Calculated properties

Q: What does HSE06+D3 give for a sheet of BiNO4 (space group Aem2) (1 layer)?
A: The mean nearest-neighbour distance is 1.566 Å, the thickness d from the bottommost to the topmost atom is 9.065 Å, the cell length a is 5.665 Å and the unit-cell parameter b is 5.779 Å.

Q: What does AM05 give for the Ga(Si) defect (site 5 of 5) in C8Si5W3 (space group Cm) (1 in 10) (remark: doubtful: it includes the strain energy of another functional's geometry)?
A: The substitution energy E_sub is 1.58 eV.

Q: What does HISS give for the W(Nb) defect in NbO (space group Pm-3m) (4.17% W)?
A: The DOS near EF (about ±0.4 eV) is 0.238 states/eV per atom.

Task: estimate the r2SCAN+D3(BJ) result for an ultrathin sheet of ordered WS0.5Te1.5 (space group Pm) (2 layers).
Answer: mean nearest-neighbour distance 2.609 Å, thickness d from the bottommost to the topmost atom 11.07 Å and mean interlayer distance 7.043 Å

Task: estimate the GGA-PBEsol result for the Bi(Si) defect (site 2 of 2) in AsAuSi (space group P1) (1 in 12).
Answer: substitution energy E_sub 1.28 eV

Q: What does HISS+SOC give for an ultrathin sheet of Ag2Cl6Hf (space group P-31m) (4 layers) (remark: doubtful: the cell may not be fully relaxed)?
A: The ionization potential (IP) is 8.53 eV.

Task: estimate the MS-B86bl result for CaLaCuSe2Te (space group Cmcm).
Answer: computed width of the largest electronic gap close to EF 1.080 eV and computed HOMO-LUMO energy gap ΔEHL 1.080 eV

Task: estimate the HSE result for the neutral V(Sr) defect in AgBi4Pd3Sr2 (space group P-4m2) (30-atom cell).
Answer: DOS near EF (about ±0.4 eV) 0.409 states/eV per atom

Task: estimate the r2SCAN+D3(BJ) result for BaKSb (space group P31m).
Answer: computed width of the largest electronic gap close to EF 1.011 eV and computed HOMO-LUMO energy gap ΔEHL 1.011 eV

Q: What does r2SCAN+rVV10 give for the (11-20) surface plane of Hg3Se2Te2Zn (space group R3m) (6.6 Å film) (remark: doubtful: it includes the strain energy of another functional's geometry)?
A: The E_surf is 0.27 J m-2.

Q: What does r²SCAN give for Ag2CuInS4 (space group I-4)?
A: The cell length a is 5.687 Å, the length of lattice vector c is 10.88 Å, the ρ is 4.929 g cm⁻³, the mean nearest-neighbour distance is 2.343 Å and the shortest nearest-neighbor distance is 2.254 Å.

Task: estimate the TM result for the (100) surface plane of Au2Mg2Y (space group I4/mmm) (8.1 Å film) (remark: doubtful: it includes the strain energy of another functional's geometry).
Answer: E_surf 1.17 J m-2

Q: What does SevenNet-l3i5 (machine-learned potential) give for the (010) surface plane of CsF3Na2 (space group Immm) (11.4 Å film)?
A: The E_surf is 0.27 J m-2.

Q: What does HSE give for K2O6SnTe (space group R3)?
A: The cell length a is 5.422 Å and the length of lattice vector c is 18.33 Å.

Task: estimate the r²SCAN result for Al substituting for Ga in CaAg3Ga2 (space group P6/mmm) (1 in 12).
Answer: cell length a 5.650 Å, length of lattice vector c 4.297 Å, average distance from the impurity site to the 6 nearest atoms 2.695 Å and per-atom volume change ΔV/V0 -0.115 %

Q: What does GGA-PBEsol give for LaCo3Rh2 (space group Cmmm)?
A: The volume is 15.2 Å3/atom.

Q: What does HSE give for the (11-20) surface plane of O3PtSr (space group R-3) (11.1 Å film)?
A: The mean nearest-neighbour distance is 2.054 Å, the vertical distance between the film's topmost and bottommost nuclei is 10.35 Å and the shortest nearest-neighbor distance is 1.868 Å.

Task: estimate the r²SCAN result for the Pd(Cu) defect in Cu2GeO4 (space group Fddd) (1 in 8).
Answer: cell length a 7.861 Å, unit-cell parameter b 7.871 Å, length of lattice vector c 10.23 Å, average distance from the impurity site to the 4 nearest atoms 2.009 Å and per-atom volume change ΔV/V0 4.361 %

Q: What does GGA-PBEsol give for Co substituting for Sn in Cu3Sn (space group P63/mmc) (1 in 6) (remark: doubtful)?
A: The substitution energy E_sub is 1.27 eV.

Q: What does vdW-DF2 give for Zr3SnN (space group Cmcm) (remark: doubtful: it includes the strain energy of another functional's geometry)?
A: The formation energy per atom is -0.85 eV/atom.

Q: What does PBEsol+D3(BJ) give for ordered Mg0.5Zn0.5Te (space group Pna21)?
A: The computed bandgap energy is 2.06 eV.

Q: What does SCAN+rVV10 give for the neutral C(i) defect in Co2NiPd (space group P-6m2) (36-atom cell, from the pure elements) (remark: doubtful: it includes the strain energy of another functional's geometry)?
A: The formation energy E_f is 0.41 eV.

Task: estimate the GGA-PBEsol result for the (101) surface plane of Fe5Ti4V (space group P4/mmm) (11.4 Å film).
Answer: DOS near EF (about ±0.2 eV) 0.708 states/eV per atom, spin polarization P close to the Fermi level 12.22 % and largest local spin magnetic moment μ_spin 0.590 Bohr magnetons

Q: What does PET-MAD-S 1.6 (machine-learned potential) give for Cd2GeP4Sn (space group I-4)?
A: The formation energy per atom is -0.17 eV/atom.